DFT results

Calculations on Mn2TiB4 (space group #71) with DFT (PBEsol) yield an atomic volume of 8 Å³ per atom.
Calculations on CdTi3C2 MAX phase with r2SCAN meta-GGA yield an atomic volume of 13 Å³ per atom.
With r2SCAN+rVV10, we obtain for Ni7SrC32O32 (space group #146) (no spin) an atomic volume of 16 Å³ per atom.
With r2SCAN meta-GGA, we obtain for Ti7VO40S8 (space group #1) an atomic volume of 13 Å³ per atom.